Simulation summary

Ba2 Br1 C1 I1 N1 P1 (#8) (1/1 SL) was studied in GW (G₀W₀@HSE06), where its median photon energy hν for optical transitions equals 8.646 eV.